First-principles data

Within r2SCAN, a neutral Ti-on-Zr antisite in ZrTi3Fe4 (space group P4/mmm) (32-atom cell) is found to have a mean outward shift of the defect site's first shell of neighbours of -0.052 Å and a largest shift of a host atom of 0.052 Å.

Within r2SCAN, neutral Cu(W) in CuPtW (space group P4/nmm, #129) (54-atom cell) is found to have a mean outward shift of the defect site's first shell of neighbours of -0.017 Å and a largest shift of a host atom of 0.039 Å.

Within PBEsol, neutral V(Cr) in Cr₃GaMn₂S₈ (space group R3̄m, #166) (28-atom cell) is found to have a mean outward shift of the defect site's first shell of neighbours of 0.113 Å and a largest shift of a host atom of 0.137 Å.

Within r2SCAN, neutral V(Ga) (site 2 of 3) in AsGa₇P₆ (space group R3, #146) (28-atom cell) is found to have a mean outward shift of the defect site's first shell of neighbours of -0.152 Å and a largest shift of a host atom of 0.260 Å.

Within r2SCAN, neutral Ge(Si) (site 1 of 4) in GeSi₇ (space group P4̄m2, #115) (64-atom cell) is found to have a mean outward shift of the defect site's first shell of neighbours of 0.034 Å and a largest shift of a host atom of 0.034 Å.

Neutral V(Y) (next to 1 Ag, 12 Ni and 3 Y) in AgNi₈Y₃ (space group Cm, #8) (36-atom cell) was studied in r2SCAN, where its mean outward shift of the defect site's first shell of neighbours equals -0.071 Å and its largest shift of a host atom equals 0.613 Å.

Neutral Pt(Mn) in MnNi₅Pt₂ (space group Pmmm, #47) (32-atom cell) was studied in PBEsol, where its mean outward shift of the defect site's first shell of neighbours equals 0.034 Å and its largest shift of a host atom equals 0.053 Å.

Neutral V(Sb) (next to 2 Al and 2 Ga) in AlGa₃Sb₄ (space group Amm2, #38) (32-atom cell) was studied in PBEsol, where its mean outward shift of the defect site's first shell of neighbours equals -0.558 Å and its largest shift of a host atom equals 0.731 Å.

Within r2SCAN, neutral V(Br) in AsBr₆Cs₂Na (space group Fm3̄m, #225) (30-atom cell) is found to have a mean outward shift of the defect site's first shell of neighbours of -0.113 Å and a largest shift of a host atom of 0.326 Å.

A neutral Ag vacancy in AuAgTe4 (space group P2/c) (24-atom cell) was studied in PBEsol, where its mean outward shift of the defect site's first shell of neighbours equals -0.053 Å and its largest shift of a host atom equals 0.163 Å.

Neutral V(Nb) in K₃NbSe₂Te₂ (space group Fmm2, #42) (32-atom cell) was studied in r2SCAN (remark: doubtful: the result may have an error that comes from the set-up or the analysis), where its mean outward shift of the defect site's first shell of neighbours equals -0.685 Å.

Neutral V(Sb) in As₃Ga₄Sb (space group I4̄2m, #121) (40-atom cell) was studied in r2SCAN, where its mean outward shift of the defect site's first shell of neighbours equals -0.313 Å and its largest shift of a host atom equals 0.320 Å.